Simulation summary

an adlayer of CO on Mo(111), 1.2 nm² cell; rev-vdW-DF2; mean adsorption energy per adsorbate at 14.1 per nm² (negative values mean binding): -1.55 eV
1,3-cyclohexadiene adsorbed on Ru(10-15), 1.69 nm² cell, chd: 1,3-cyclohexadiene; rev-vdW-DF2 (remark: not checked against measurements); mean adsorption energy per adsorbate at 0.6 per nm² (negative values mean binding): -3.05 eV; mean adsorption energy per adsorbate at 1.2 per nm² (negative values mean binding): -2.96 eV; mean adsorption energy per adsorbate at 1.8 per nm² (negative values mean binding): -2.86 eV; mean adsorption energy per adsorbate at 2.4 per nm² (negative values mean binding): -2.72 eV; mean adsorption energy per adsorbate at 3.0 per nm² (negative values mean binding): -2.23 eV